Computed values

monoclinic CuAsSe₂ in Cm was studied in r2SCAN+rVV10, where its nearest neighbours (Cu–Se) equals 2.31 Å and its nearest neighbours (As–Se) equals 2.36 Å. orthorhombic Sr₂HgUS₅ in Cmc2₁ was studied in r2SCAN+rVV10, where its nearest neighbours (Hg–S) equals 2.42 Å, its nearest neighbours (U–S) equals 2.64 Å and its nearest neighbours (Sr–S) equals 3.00 Å.